r2SCAN+rVV10 predicts that LiLaCu₂O₅ [P-1, no. 2] has a formation enthalpy of -1.70 eV atom⁻¹. r2SCAN gives TiRe₂O₆ [C2/m, no. 12] a formation enthalpy of -2.16 eV atom⁻¹. r2SCAN gives K₃CoAs₂ [C2/m, no. 12] a formation enthalpy of -0.34 eV atom⁻¹. r2SCAN+U predicts that ZnNi₂Co₂O₅ [Immm, no. 71] has a formation enthalpy of -1.30 eV atom⁻¹. r2SCAN+U gives Na2CoSiO4 [Pc] a formation enthalpy of -2.29 eV atom⁻¹. r2SCAN gives L21 Fe₂TiSi a formation enthalpy of -0.53 eV atom⁻¹. r2SCAN+U predicts that NaNiF3 [Cmcm] has a formation enthalpy of -2.60 eV atom⁻¹. PBE gives K₄CaTe₃ [I4/mcm, no. 140] a formation enthalpy of -1.06 eV atom⁻¹. r2SCAN gives Ra₂FeTiO₆ [R-3m, no. 166] a formation enthalpy of -2.76 eV atom⁻¹. r2SCAN gives TiCrAl6 [P4/mmm] a formation enthalpy of -0.31 eV atom⁻¹. r2SCAN gives ordered Hf₀.₅Zr₀.₅OF₂ [C2, no. 5] (non-spin-polarized) a formation enthalpy of -3.92 eV atom⁻¹. r2SCAN+rVV10 gives boron thiophosphate [I-4, no. 82] a formation enthalpy of -0.36 eV atom⁻¹. r2SCAN gives Rb₂Ag(CN)₂ [P-1, no. 2] a formation enthalpy of -0.14 eV atom⁻¹. r2SCAN+D4 predicts that niobium dioxide fluoride [Amm2, no. 38] has a formation enthalpy of -2.99 eV atom⁻¹. rev-vdW-DF2 gives TlAuO [Cmmm, no. 65] a formation enthalpy of -0.28 eV atom⁻¹. PBE predicts that Ru₂VGa [Fm-3m, no. 225] has a formation enthalpy of -0.45 eV atom⁻¹. PBE predicts that Ta5W2B12 [Immm] has a formation enthalpy of -0.60 eV atom⁻¹. r2SCAN+D4 predicts that (HClO)(Cl₂) [P2₁/c, no. 14] has a formation enthalpy of -0.31 eV atom⁻¹. r2SCAN predicts that LuCmO3 [Cmcm] has a formation enthalpy of -3.62 eV atom⁻¹. r2SCAN+rVV10 predicts that KBiZrS4 [Pmma] has a formation enthalpy of -1.31 eV atom⁻¹. r2SCAN predicts that WNiSi [Cmcm, no. 63] has a formation enthalpy of -0.42 eV atom⁻¹. PBE predicts that FeBe₅ [F-43m, no. 216] has a formation enthalpy of -0.09 eV atom⁻¹. r2SCAN predicts that K₃Li₂CuSe₃ [P-4m2, no. 115] has a formation enthalpy of -1.19 eV atom⁻¹. r2SCAN predicts that PtIrO₄ [I4₁md, no. 109] has a formation enthalpy of -0.76 eV atom⁻¹.